Calculated properties

| Formula | Symmetry | System | Method | Remark | Result |
|---|---|---|---|---|---|
| MoMn2Al | Fm-3m | - | PBEsol+SOC | doubtful | average DOS within approximately ±0.2 eV of the Fermi level 1.435 states/eV per atom; highest spin moment of any atom 2.550 μB; magnitude of the largest atomic orbital magnetic moment 0.028 μB |
| In2Al2NP3 | P3m1 | (11-20) surface, 9.6 Å film | GGA-PBEsol | - | conduction band minimum below the vacuum level 4.46 eV |
| Ag1 Dy1 Te2(001) surface | P-42_1m | 4.7 Å thick film | GGA-PBEsol | - | net magnetization 1.25 μB per atom |
| AgCu2 | I4/mmm | (110) surface, 9.6 Å film | r2SCAN+SOC | - | average DOS within approximately ±0.2 eV of the Fermi level 0.239 states/eV per atom |
| TiNb3Al8 | Cm | - | GGA-PBEsol | - | enthalpy of formation -0.37 eV atom⁻¹ |
| I1 O2 Ta1 | Cmcm | - | HSE12s | - | theoretical minimum direct band gap 1.869 eV; harmonic mean of the directional hole effective masses 0.798 m0 |
| Al5 Co4 Pt1 | P4/mmm | - | r²SCAN | - | cell length a 2.806 Å; unit cell dimension c 15.11 Å |
| TiIr2RhAl4 | R-3m | (11-20) surface, 8.5 Å film | HSE | not the ground state; doubtful: it includes the strain energy of another functional's geometry | surface energy σ 1.76 J m⁻² |
| Hf1 N3 Nb1 Ti1(11-20) surface | P3m1 | 6.2 Å thick film | r²SCAN | - | average DOS within approximately ±0.2 eV of the Fermi level 0.453 states/eV per atom |
| Ca6PdSb2 | P-62m | As substituting for Sb, 1 in 6 | GGA-PBEsol | - | substitution energy E_sub -0.12 eV |
| La1 N1 Rh2 Si2 | I4/mmm | O incorporated on the N sublattice, substitution level 1/5 | HSE | - | average DOS within approximately ±0.4 eV of the Fermi level 0.271 states/eV per atom |
| Al2 Ge1 La2(100) surface | Cmcm | 4.1 Å thick film | HSE | doubtful: the cells may differ in a second way, such as a distortion that only some of them made, so their differences needn't come from the stated change | average DOS within approximately ±0.2 eV of the Fermi level 0.606 states/eV per atom |